Computed values

We ran PBEsol on rock-salt CsCl and found that its average electronic part of the relative permittivity is 2.504. As measured, CsCl (Pm-3m) has an electronic permittivity of 2.63 (290 K).